Computed values

Task: estimate the HSE result for trigonal Na2S2Sr (space group No. 164).
Answer: calculated band-gap energy 4.0 eV

Task: estimate the r2SCAN+SOC result for the (11-20) surface of Ru6Pt (space group R-3m) (4.0 Å film) (remark: doubtful: it includes the strain energy of another functional's geometry).
Answer: surface energy γ 2.8 J/m^2

Task: estimate the N12 result for a (100) slab of tetragonal AlCu3Ni4 (space group No. 139) (t_film = 3.6 Å).
Answer: work function Φ 4.5 eV

Q: What does HSE12 give for a (001) slab of tetragonal Ta3W4 (space group No. 139) (t_film = 11.3 Å)?
A: The work function Φ is 4.2 eV.

Task: estimate the r2SCAN+SOC result for Zr4NbNi5Sn5 (space group R3m).
Answer: density of states within about 0.4 eV of the Fermi energy 0.302 states/eV per atom

Q: What does GGA-PBEsol give for As substituting for Si (site 3 of 5) in W3Mo2Si10 (space group I4/mmm) (10% As)?
A: The density of states within about 0.4 eV of the Fermi energy is 0.200 states/eV per atom.

Task: estimate the rVV10 result for a 2D slab of monoclinic BiGeTe3 (space group No. 11) (layer count 1) (remark: doubtful).
Answer: density of states within about 0.2 eV of the Fermi energy 0.701 states/eV per atom

Q: What does PET-OMat-S+D3(BJ) (machine-learned potential) give for bismuth at the antimony position (Bi_Sb) in tetradymite-type Sb2SeTe2 (substituted fraction x = 1/14)?
A: The substitutional energy is -0.3 eV.

Q: What does optB88-vdW give for a (11-20) slab of rhombohedral CsLaSTe (space group No. 160) (t_film = 4.5 Å)?
A: The ionization energy is 4.8 eV.

Task: estimate the HSE result for cubic N4NbTi3 (space group No. 221).
Answer: density of states within about 0.4 eV of the Fermi energy 0.351 states/eV per atom

Task: estimate the GGA-PBEsol result for sodium at the gallium position (Na_Ga) in chalcopyrite copper gallium selenide (substituted fraction x = 1/10) (remark: doubtful).
Answer: total spin moment per cell 0.230 Bohr magnetons and largest single-site spin moment (m_max) 0.011 Bohr magnetons

Q: What does GGA-PBEsol give for a neutral tellurium vacancy defect (Vac_Te) (site 2 of 2) in orthorhombic ordered ZnSe0.25Te0.75 (space group No. 25) (relative to the pure elements, supercell of 32 atoms)?
A: The energy of formation is 3.0 eV.

Q: What does DFT-LDA give for ruthenium at the indium position (Ru_In) (6-fold site) in tetragonal In3S4 (space group No. 141) (substituted fraction x = 1/12)?
A: The density of states within about 0.4 eV of the Fermi energy is 0.149 states/eV per atom.

Task: estimate the r2SCAN+D4 result for a neutral Sb interstitial in In5GaP4Sb2 (space group Cm) (36-atom cell, from the pure elements) (remark: doubtful: it includes the strain energy of another functional's geometry).
Answer: energy of formation 2.3 eV

Q: What does r²SCAN give for vanadium at the tantalum position (next to 12 Co) in monoclinic Co8RhTa3 (space group No. 10) (substituted fraction x = 1/6)?
A: The substitutional energy is 0.5 eV.

Q: What does GW (G0W0 from PBEsol) give for monoclinic ordered ZrS1.75Se0.25 (space group No. 8)?
A: The calculated direct gap Eg,dir is 1.662 eV.

Q: What does GGA-PBEsol give for a (100)-cut slab of Co4FeGe (thickness: approx. 15 Å, indexing: ordered cell, substitution: Ir for outermost Co)?
A: The density of states within about 0.2 eV of the Fermi energy is 1.191 states/eV per atom, the spin polarization P close to the Fermi level is -38.14 % and the largest single-site spin moment (m_max) is 2.312 Bohr magnetons.

Task: estimate the r²SCAN result for a (001) slab of monoclinic GeN2Sr (space group No. 14) (t_film = 5.2 Å).
Answer: calculated direct gap Eg,dir 1.710 eV

Task: estimate the r²SCAN result for neutral sulfur on the arsenic site (S_As) in monoclinic AsS2SeSn4 (space group No. 10) (relative to the pure elements, supercell of 32 atoms).
Answer: energy of formation -1.0 eV

Q: What does r²SCAN give for cubic F6FrMnRb (space group No. 216)?
A: The effective mass of electrons is 3.95 mₑ.

Task: estimate the r2SCAN+SOC result for a (001) slab of cubic Pd12W (space group No. 204) (t_film = 11.0 Å) (remark: doubtful: it includes the strain energy of another functional's geometry).
Answer: surface energy γ 1.8 J/m^2

Q: What does MACE-MPA-0 (machine-learned potential) give for a neutral Cu-on-N antisite in Zr4CuC2N (space group R-3m) (32-atom cell, from the pure elements)?
A: The energy of formation is 5.6 eV.

Q: What does PET-OMAD-S+D3(BJ) (machine-learned potential) give for neutral arsenic on the selenium site (As_Se) in monoclinic AsClSe (space group No. 12) (relative to the pure elements, supercell of 36 atoms)?
A: The energy of formation is 0.7 eV.

Task: estimate the r2SCAN+D3(BJ)-ATM result for a (100) slab of tetragonal Cu2V (space group No. 139) (t_film = 8.8 Å).
Answer: surface energy γ 2.4 J/m^2

Q: What does GGA-PBEsol give for a neutral nickel vacancy defect (Vac_Ni) (site 1 of 3) in orthorhombic Ni2RhTa (space group No. 38) (32-atom supercell)?
A: The density of states within about 0.4 eV of the Fermi energy is 0.510 states/eV per atom.

Q: What does r²SCAN give for a (001) slab of B1 sodium hydride (t_film = 7.2 Å)?
A: The surface energy γ is 0.3 J/m^2.

Task: estimate the HISS+SOC result for ScTaO4 (space group P2/m).
Answer: calculated band-gap energy 5.8 eV

Q: What does r²SCAN give for monoclinic Al2AsInP2 (space group No. 8)?
A: The E_f is -0.6 eV atom⁻¹.

Q: What does GGA-PBEsol give for a (010) slab of orthorhombic silver thiogallate (t_film = 11.9 Å)?
A: The electron affinity χ is 4.3 eV.

Task: estimate the PBEsol+D3 result for tellurium at the bismuth position (Te_Bi) in tetragonal BiMgRb (space group No. 129) (substituted fraction x = 1/8) (remark: doubtful: it includes the strain energy of another functional's geometry).
Answer: substitutional energy -0.3 eV

Task: estimate the r2SCAN+rVV10 result for oxygen at the carbon position (O_C) in tetragonal CN2Ti2V (space group No. 107) (substituted fraction x = 1/5).
Answer: density of states within about 0.4 eV of the Fermi energy 0.430 states/eV per atom, spin polarization P close to the Fermi level 21.45 %, total spin moment per cell 5.895 Bohr magnetons and largest single-site spin moment (m_max) 1.346 Bohr magnetons

Task: estimate the HSE12 result for the (001) surface of YAlO3 (space group Pnma) (5.2 Å film).
Answer: calculated band-gap energy 5.3 eV